Simulation summary

- hydroxylated α-cristobalite SiO₂(101) (single silanols, 4.9 OH/nm²), reaction O-AlBr2* + NH3 → O-AlBr(NH2)* + HBr (co-reactant's ligand exchange; following O-H* + AlBr3 → O-AlBr2* + HBr; the grafted Al is bonded to one O and one OH of the surface), 1.63 nm² supercell: r²SCAN+rVV10 (remark: the saddle covers only part of the step; the saddle may be that of another motion) Al-N distance at the transition state (a bond that the reaction forms) 1.79 Å, H-O distance at the transition state (a bond that the reaction forms) 0.98 Å, H-Br distance at the transition state (a bond that the reaction forms) 1.90 Å, N-H distance at the transition state (a bond that the reaction breaks) 2.87 Å, O-H distance at the transition state (a bond that the reaction breaks) 1.07 Å, Al-Br distance at the transition state (a bond that the reaction breaks) 2.40 Å